Simulation summary

PBEsol gives Mg₁₉Sn₂In₃ (P1) (closely spaced dopants) (remark: doubtful) an interaction energy of the pair (negative for attraction) of 0.122 eV.
LDA gives SrHf7C8 (P4/mmm) (far pair) (remark: doubtful: it includes the strain energy of another functional's geometry) an interaction energy of the pair (negative for attraction) of 0.281 eV.
SOGGA gives Nb10LiGa7 (P1) (middle pair) (remark: doubtful: it includes the strain energy of another functional's geometry) an interaction energy of the pair (negative for attraction) of -0.004 eV.
SevenNet-l3i5 (machine-learned potential) predicts that Zn₂Pt₁₆Si₉ (Cm) (pair arrangement: intermediate) has an interaction energy of the pair (negative for attraction) of -0.121 eV.
HSE06 gives TaMo11Ir4 (P1) (middle pair) (remark: doubtful: it includes the strain energy of another functional's geometry) an interaction energy of the pair (negative for attraction) of 0.063 eV.
r2SCAN predicts that Ag₈Al₇Sn (Cm) (dopants far apart) (remark: doubtful) has an interaction energy of the pair (negative for attraction) of -0.244 eV.
r2SCAN+rVV10 predicts that Nb8FeS9 (R3m) (close pair) (remark: doubtful: the cells may be in different spin or electronic states, so their differences needn't come from the stated change) has an interaction energy of the pair (negative for attraction) of -0.774 eV.
r2SCAN+SOC predicts that Zr2Sc16As6P9S3 (P-1) (middle pair) (remark: doubtful: it includes the strain energy of another functional's geometry) has an interaction energy of the pair (negative for attraction) of -0.032 eV.
r2SCAN gives Sr₃Ca₅LuAs₆ (C2/m) (dopants far apart) an interaction energy of the pair (negative for attraction) of -0.049 eV.
r2SCAN gives K₃Cd₃OCl₈ (P1) (dopants far apart) (remark: doubtful: it includes the strain energy of another functional's geometry) an interaction energy of the pair (negative for attraction) of 0.231 eV.
r2SCAN predicts that Ge₈Ru₂AsP₇ (P1) (dopants far apart) (remark: doubtful: the reference from which the result counts may be unsound) has an interaction energy of the pair (negative for attraction) of 0.013 eV.
MACE-MPA-0 (machine-learned potential) predicts that Y₂Sc₂CdIn₁₁ (I4mm) (pair arrangement: intermediate) has an interaction energy of the pair (negative for attraction) of -0.080 eV.
MACE-MPA-0 (machine-learned potential) predicts that Sc4InGaON5 (Cm) (far pair) has an interaction energy of the pair (negative for attraction) of 0.298 eV.
SevenNet-l3i5 (machine-learned potential) predicts that Ca₄Al₅NiO₁₃ (P1) (closely spaced dopants) has an interaction energy of the pair (negative for attraction) of 0.130 eV.
r2SCAN gives Nb₇B₆S (P-1) (dopants far apart) (remark: doubtful) an interaction energy of the pair (negative for attraction) of 0.131 eV.
r2SCAN+D3(BJ)-ATM+SOC gives Mg₂Cd₄Hg₂AsTe₇ (P1) (closely spaced dopants) (remark: doubtful: it includes the strain energy of another functional's geometry) an interaction energy of the pair (negative for attraction) of 0.069 eV.
HSE06 gives W₂Ni₅Pt (P-4m2) (dopants far apart) (remark: doubtful: it includes the strain energy of another functional's geometry) an interaction energy of the pair (negative for attraction) of 0.044 eV.
HSE06 gives Nb8MoRh7 (Cmmm) (far pair) (remark: doubtful: it includes the strain energy of another functional's geometry) an interaction energy of the pair (negative for attraction) of -0.859 eV.
HSE06 gives Ba₄Mg₂AsO₅ (P1) (pair arrangement: intermediate) (remark: doubtful: it includes the strain energy of another functional's geometry) an interaction energy of the pair (negative for attraction) of -2.550 eV.
HSE06 predicts that MnAl10Au2 (P1) (close pair) (remark: doubtful: it includes the strain energy of another functional's geometry) has an interaction energy of the pair (negative for attraction) of -1.095 eV.
r2SCAN+D3(BJ) gives Ta2Mo2SSe6I (Pm) (close pair) an interaction energy of the pair (negative for attraction) of 0.202 eV.
GFN1-xTB (tight binding) gives Ge₆Si₉Sb (C2/m) (dopants far apart) an interaction energy of the pair (negative for attraction) of 0.184 eV.
PET-OMat-S+D3(BJ) (machine-learned potential) gives VIn₇Se₈ (P-6m2) (closely spaced dopants) an interaction energy of the pair (negative for attraction) of 0.099 eV.
HSE06 gives Ba₅CaSi₁₂ (R3m) (pair arrangement: intermediate) (remark: doubtful: it includes the strain energy of another functional's geometry) an interaction energy of the pair (negative for attraction) of -0.018 eV.
HSE06 predicts that La6Au3Cd2Cu10Sn9 (C2) (close pair) (remark: doubtful: it includes the strain energy of another functional's geometry) has an interaction energy of the pair (negative for attraction) of -0.123 eV.
TM predicts that K₃Na₃Pt₃SbTe₅ (P1) (dopants far apart) (remark: doubtful: it includes the strain energy of another functional's geometry) has an interaction energy of the pair (negative for attraction) of 0.003 eV.
PET-OMAD-S (machine-learned potential) predicts that Zr₁₀Ti₂PdIn₃ (Pmm2) (closely spaced dopants) has an interaction energy of the pair (negative for attraction) of -0.140 eV.
rVV10 predicts that Nb2Pt2S7Br (Cm) (far pair) has an interaction energy of the pair (negative for attraction) of 0.873 eV.
SOGGA predicts that Co₉PdB₄P₂ (C2/m) (dopants far apart) (remark: doubtful: it includes the strain energy of another functional's geometry) has an interaction energy of the pair (negative for attraction) of -0.263 eV.
PET-OMAD-S (machine-learned potential) predicts that Mg₇CdRh₄ (C2) (pair arrangement: intermediate) has an interaction energy of the pair (negative for attraction) of 0.006 eV.
r2SCAN predicts that W₄SiSe₇ (Cm) (dopants far apart) (remark: doubtful: it includes the strain energy of another functional's geometry) has an interaction energy of the pair (negative for attraction) of 0.086 eV.
optB88-vdW gives Sc₉Ni₃PtAu₅ (Cm) (dopants far apart) (remark: doubtful: it includes the strain energy of another functional's geometry) an interaction energy of the pair (negative for attraction) of -0.123 eV.